Compound & Space group & Functional & Result \\
\hline
tetragonal LaMg$_{2}$PtIn & #107 & DFT (r2SCAN) & states at the Fermi level per eV per atom of its element (La 5d) 0.75; states at the Fermi level per eV per atom of its element (La 4f) 0.10; states at the Fermi level per eV per atom of its element (Pt 5d) 0.16; states at the Fermi level per eV per atom of its element (In 5s) 0.041; states at the Fermi level per eV per atom of its element (In 5p) 0.76 \\
tetragonal ScMnCu$_{4}$Zn$_{2}$ & #123 & DFT (r2SCAN) & electrons per atom (filled shells, Zn 3d) 10; band centre from the Fermi level (filled shells, Zn 3d) -7.39 eV \\